Formula  Symmetry  System  Method  Result  experimental value
rhombohedral Bi$_2$Te$_3$  R$\bar{3}$m, No. 166  Te-site Se (6-fold site), substitution level 1/21  HSE06+D3(BJ)  calculated widest gap in the density of states around E$_F$ 0.660 eV; calculated HOMO-LUMO gap 0.660 eV  undoped Bi2Te3 (tetradymite-type, R-3m): band gap = 0.13 eV (300 K)
tetragonal Zn$_3$WZr$_4$(110) surface  P4/mmm, No. 123  9.5 Å thick  r²SCAN  mean nearest-neighbour (NN) spacing 2.821 angstrom; slab thickness between the outermost nuclei 7.342 angstrom; minimum distance between any two atoms 2.763 angstrom  -